r2SCAN+rVV10 run on clean 2×1-reconstructed Si(001) surface containing rebonded SB steps, reaction SiH3Cl(g) → SiH2Cl* + H* (dissociative adsorption) at two neighbouring rebonded atoms at a step's foot (bare Si and bare Si), cell cross-section 4.73 nm² parallel to the surface (remark: the steps were kept buckled, though a level form with spins is lower in some methods) finished: Si-Si distance at the transition state (a bond that the reaction forms) = 3.13 Å, H-Si distance at the transition state (a bond that the reaction forms) = 1.89 Å, Si-H distance at the transition state (a bond that the reaction breaks) = 1.59 Å, lower bound on the transition state's imaginary frequency = 99 cm-1